{"formula": "MgCdGe2As4", "sg": "I-4", "case": "+2% uniaxial strain along [100]", "xc": "PBEsol", "remark": "without LO-TO splitting", "highest optical phonon frequency at Γ [cm⁻¹]": 289}
{"formula": "L12 Pt3Al", "case": "+1.6% biaxial strain in the (110) plane", "xc": "CHGNet 0.3.0 (machine-learned potential)", "remark": "without LO-TO splitting", "highest optical phonon frequency at Γ [cm⁻¹]": 242}